First-principles data

crystal & symmetry & system & functional & result \\
\hline
orthorhombic V$_{6}$Pd$_{2}$CuAu & Amm2 & uniaxially strained by -1% along [001] & r2SCAN & maximum distance from Cu to its first-shell neighbors 3.181 Å; average strain perpendicular to the loading direction 0.419 % \\
CuSi2P3 & Imm2 & - & r2SCAN & maximum distance from Cu to its first-shell neighbors 2.264 Å \\
orthorhombic Cu$_{2}$SnTe$_{3}$ & Imm2 & +3% biaxial strain parallel to (010) & r2SCAN & maximum distance from Cu to its first-shell neighbors 2.625 Å; ε$_{⊥}$ (normal to the (010) plane) -1.955 % \\
CuAuCdGeS3Te & P1 & - & HSE06 & maximum distance from Cu to its first-shell neighbors 2.629 Å \\